Simulation summary

At the DFT-r2SCAN level, Gd₂Fe₂I (P6₃/mmc, #194) shows a heat of formation of -0.45 eV/atom.